First-principles data

| crystal | symmetry | method | remark | E_f [eV/atom] |
|---|---|---|---|---|
| Al₅N₃P₂ | R3m, #160 | DFT (PBEsol) | - | -0.79 |
| Pb2Cd2SSe3 | Pm | MACE-MPA-0 (machine-learned potential) | - | -0.52 |
| ordered Sr₀.₅Ca₀.₅InSn₄ | C2/m, #12 | HSE06 hybrid DFT | - | -0.22 |
| scandium gold sulfide (ScAuS₂) | P3m1, #156 | HSE06 hybrid DFT | - | -1.24 |
| HfGe | P63/mmc | HSE06 hybrid DFT | doubtful: it includes the strain energy of another functional's geometry | -0.67 |
| zirconium niobium tin antimonide (ZrNbSn₂Sb₂) | P4mm, #99 | r2SCAN+SOC | - | -0.35 |
| Fe-Co-Mn compound FeCo₃Mn₄ | Im3̄m, #229 | HSE06 hybrid DFT | doubtful | 0.02 |
| cadmium thioaluminate | P4̄2m, #111 | PET-OMat-S (machine-learned potential) | - | -0.96 |
| WTiCN | Pmn2₁, #31 | LAK | doubtful: it includes the strain energy of another functional's geometry | -0.63 |
| Ag-Pt-Zn compound Ag₂Pt₃Zn | P4/mmm, #123 | optB88-vdW | - | -0.16 |
| Pd-Au-Ni-In compound PdAuNiIn | Pmmm, #47 | MS-B86bl | - | -0.27 |
| AuPd2Al4 | Cmmm | vdW-DF3-opt1 | doubtful: it includes the strain energy of another functional's geometry | -0.62 |